MACE-MPA-0 (machine-learned potential) run on Al2AsBi (space group P3m1), (11-20) surface, 10.7 Å film finished: surface energy = 0.29 J/m2